Calculated properties

Zr2CaSrO6 in P4/mmm by DFT-PBE -> mean electron mass 0.52 electron masses
ordered Ge0.375Si0.625 in Cm, -1.5% axial strain in the [100] direction by Tersoff (force field) (remark: without LO-TO splitting) -> top optical phonon 518 cm⁻¹
orthorhombic Ti2La2O7 in Cmc21 by DFT-PBE -> calculated band gap 2.95 eV [expt.: Ti2La2O7 (monoclinic perovskite, P21): band gap = 3.8 eV]
BiCuTe2 in R-3m by HSEsol -> calculated band gap 0.00 eV